Simulation summary

| formula | space group | case | functional | electronic DOS in a window of about ±0.4 eV centered on the Fermi energy [states/eV per atom] |
|---|---|---|---|---|
| TaRhNi4 | F-43m | neutral Ta-on-Ni antisite, 24-atom cell | r²SCAN | 0.852 |
| Ta3NbV6Si6 | #38 | W_Ta defect (next to 5 Si, 2 Ta and 8 V), 1 of 6 replaced | r2SCAN+SOC | 0.650 |
| TiSnS4 | P21/c | - | OFR2 | 0.355 |
| BaZn2 | #74 | La_Ba defect, 1 of 8 replaced | PBEsol | 0.676 |